crystal, symmetry, method, atomic volume [Å³ per atom]
BaPd2Al, Pmmn, r2SCAN, 24